DFT results

the reaction MoH2Cp2* → MoH2(Cp)* + (Cp)* on Mo(110) precovered with 4.6 H per nm² (1.75 nm² cell) was studied in harmonic transition-state theory on optB88-vdW//rev-vdW-DF2 (remark: the same calculation in rev-vdW-DF2 missed its lab check on clean surfaces' barriers; an adsorbate's ring lies on the surface, and has nearly left its metal; may be too fast, as any rise to the separated fragments isn't counted), where its log10 of the forward rate constant in s⁻¹ (200 °C) equals 10.6, its log10 of the forward rate constant in s⁻¹ (300 °C) equals 11.0 and its log10 of the forward rate constant in s⁻¹ (400 °C) equals 11.3.

the reaction N₂H₄* + F* → NH₂NH* + HF* on Ir(111) precovered with 7.8 F per nm² (1.03 nm² cell) was studied in harmonic transition-state theory on rev-vdW-DF2 (remark: this method missed its lab check on clean surfaces' barriers; a lower minimum lies just before the saddle; may be too fast, as any rise to the separated fragments isn't counted), where its log10 of the forward rate constant in s⁻¹ (200 °C, per site at unit coverages) equals 7.0, its log10 of the forward rate constant in s⁻¹ (300 °C, per site at unit coverages) equals 8.1 and its log10 of the forward rate constant in s⁻¹ (400 °C, per site at unit coverages) equals 8.8.

Within harmonic transition-state theory on rev-vdW-DF2, the reaction Rh(hfac)(CO)2* → Rh(CO)2* + hfac* on Rh(211) precovered with 5.6 O per nm² (1.78 nm² cell, hfac: hexafluoroacetylacetonate) (remark: this method missed its lab check on clean surfaces' barriers; may be too fast, as any rise to the separated fragments isn't counted; DFT didn't follow the whole path) is found to have a log10 of the forward rate constant in s⁻¹ (200 °C) of 4.4, a log10 of the forward rate constant in s⁻¹ (300 °C) of 5.9, a log10 of the forward rate constant in s⁻¹ (400 °C) of 7.0 and a log10 of the reaction probability per collision from the gas (300 °C, if the layer doesn't block it) of 0.0.

the step CH₃OH* → CH₃* + OH* on the (101̄5) surface of ruthenium precovered with 1.8 (Cp) per nm² (1.69 nm² cell) was studied in harmonic transition-state theory on optB88-vdW//rev-vdW-DF2 (remark: the same calculation in rev-vdW-DF2 missed its lab check on clean surfaces' barriers), where its log10 of the forward rate constant in s⁻¹ (200 °C) equals -1.8, its log10 of the forward rate constant in s⁻¹ (300 °C) equals 0.6, its log10 of the forward rate constant in s⁻¹ (400 °C) equals 2.4, its log10 of the backward rate constant in s⁻¹ (300 °C, per site at unit coverages) equals -13.7 and its log10 of the reaction probability per collision from the gas (300 °C, if the layer doesn't block it) equals -8.2.